Nd2TeS2 (#164) by r2SCAN+rVV10 → bulk modulus 64 GPa
IrFeRbO6 (#5) by r2SCAN+U → hole mass (normal to the bc plane) 1.9 m_e, hole mass (along b) 7.9 m_e, hole mass (along c) 14 m_e
MgHf2MnIr2Al2 (P-4m2), 193Ir Mössbauer spectrum by r2SCAN → mean isomer shift against Ir metal 0.89 mm/s
K6OS2 (#14) by r2SCAN+rVV10 → quadrupole coupling size (S) 3.84 MHz, highest NQR line (S) 2.16 MHz
WPtCuO6 (#7) by r2SCAN → elastic constant (C11) 243 GPa, elastic constant (C12) 188 GPa, elastic constant (C13) 162 GPa, elastic constant (C22) 243 GPa, elastic constant (C23) 161 GPa, elastic constant (C33) 388 GPa
YS2 (P21/c) by r2SCAN → volume 20.2 Å³/atom
BiRa2CsO5 (#71) by r2SCAN → formation energy -1.97 eV/atom
TeSe2 (C2) by r2SCAN+rVV10 shifted to the HSE06 gap → refractive index at long wavelengths 3.85, electronic permittivity 14.8, refractive index at 589 nm 4.55, birefringence at long wavelengths 0.815, birefringence at 589 nm 1.193, onset of direct absorption at 1 per μm 1.26 eV